DFT results

| compound | space group | theory | result |
|---|---|---|---|
| manganese nickel phosphide (MnNi$_2$P) | Pnma | r2SCAN | states at the Fermi level per eV per atom of its element (Mn 3d) 0.28; states at the Fermi level per eV per atom of its element (Ni 3d) 0.35; states at the Fermi level per eV per atom of its element (P 3p) 0.22 |
| Sc$_4$PtZn$_3$ intermetallic | P4/mmm | r2SCAN | states at the Fermi level per eV per atom of its element (Sc 3d) 0.96; states at the Fermi level per eV per atom of its element (Pt 5d) 0.19; states at the Fermi level per eV per atom of its element (Zn 3d) 0.019 |
| CaYCu$_4$ intermetallic | Immm | r2SCAN | states at the Fermi level per eV per atom of its element (Ca 3d) 0.44; states at the Fermi level per eV per atom of its element (Y 4d) 1.12; states at the Fermi level per eV per atom of its element (Cu 3d) 0.075 |
| Ti3MoSn2 | Cmmm | r2SCAN | states at the Fermi level per eV per atom of its element (Ti 3d) 0.81; states at the Fermi level per eV per atom of its element (Mo 4d) 0.36; states at the Fermi level per eV per atom of its element (Sn 5s) 0.030; states at the Fermi level per eV per atom of its element (Sn 5p) 0.15 |
| YNi$_3$Cu$_9$ intermetallic | C2/m | r2SCAN | states at the Fermi level per eV per atom of its element (Y 4d) 0.51; states at the Fermi level per eV per atom of its element (Ni 3d) 0.71; states at the Fermi level per eV per atom of its element (Cu 3d) 0.12 |
| barium platinum germanide (BaPt$_4$Ge$_4$) | I4/m | r2SCAN | states at the Fermi level per eV per atom of its element (Ba 5d) 0.49; states at the Fermi level per eV per atom of its element (Pt 5d) 0.17; states at the Fermi level per eV per atom of its element (Ge 4s) 0.099; states at the Fermi level per eV per atom of its element (Ge 4p) 0.19 |
| zirconium iridium phosphide (ZrIrP) | Pnma | r2SCAN | states at the Fermi level per eV per atom of its element (Zr 4d) 0.15; states at the Fermi level per eV per atom of its element (Ir 5d) 0.19; states at the Fermi level per eV per atom of its element (P 3p) 0.042 |
| Ba$_2$Pt$_4$InSn$_3$ intermetallic | P$\bar{4}$m2 | r2SCAN | states at the Fermi level per eV per atom of its element (Ba 5d) 0.60; states at the Fermi level per eV per atom of its element (Pt 5d) 0.31; states at the Fermi level per eV per atom of its element (In 5s) 0.048; states at the Fermi level per eV per atom of its element (In 5p) 0.66; states at the Fermi level per eV per atom of its element (Sn 5s) 0.060; states at the Fermi level per eV per atom of its element (Sn 5p) 0.63 |
| Mg$_4$Ag$_5$ intermetallic | Immm | r2SCAN | states at the Fermi level per eV per atom of its element (Ag 4d) 0.027 |
| Ni3Cu2Zn2 | C2/m | r2SCAN | states at the Fermi level per eV per atom of its element (Ni 3d) 1.01; states at the Fermi level per eV per atom of its element (Cu 3d) 0.12; states at the Fermi level per eV per atom of its element (Zn 3d) 0.011 |
| potassium sodium neptunium oxide (K$_4$NaNp$_3$O$_8$) | R$\bar{3}$m | r2SCAN+U | states at the Fermi level per eV per atom of its element (Np 6d) 0.036; states at the Fermi level per eV per atom of its element (Np 5f) 0.61; states at the Fermi level per eV per atom of its element (O 2p) 0.015 |
| NiPdPtAl | I-4m2 | r2SCAN | states at the Fermi level per eV per atom of its element (Ni 3d) 1.13; states at the Fermi level per eV per atom of its element (Pd 4d) 0.25; states at the Fermi level per eV per atom of its element (Pt 5d) 0.31; states at the Fermi level per eV per atom of its element (Al 3p) 0.25 |